First-principles data

Compound	Theory	Shortest distance across [Å]	Interface dipole [eV]
L12 ScRh3(100) deposited on rock-salt MgO(100)	r2SCAN+rVV10	2.32	1.82
tetragonal MoSi2(001) deposited on perovskite GdScO3(001)	r2SCAN+rVV10	1.69	1.84